First-principles data

Zn3SrBa2F12 (R-3m)
functional: r2SCAN
B/G: 3.24
longitudinal wave velocity: 4.44 km s⁻¹
transverse wave speed cT: 2.08 km s⁻¹
average speed of sound: 2.34 km s⁻¹
TD: 285 K
amorphous limit of the lattice thermal conductivity: 0.80 W m⁻¹ K⁻¹

HfSc2CaS6 (R3)
functional: r2SCAN
B/G: 2.35
longitudinal wave velocity: 5.77 km s⁻¹
transverse wave speed cT: 3.00 km s⁻¹
average speed of sound: 3.36 km s⁻¹
TD: 356 K
amorphous limit of the lattice thermal conductivity: 0.83 W m⁻¹ K⁻¹